Calculated properties

We ran r2SCAN on HSE06 geometries on Cu substituting for B in c-boron nitride (charge 0, spin 1, about C2v symmetry, nucleus: B with 4 N at 1.53 to 1.57 Å, 2.65 Å from the atom with the most spin, mean of 4 alike) and found that its CQ(¹¹B) is -0.24 MHz and its N↑ − N↓ in the atom's Voronoi cell is -0.004 electrons.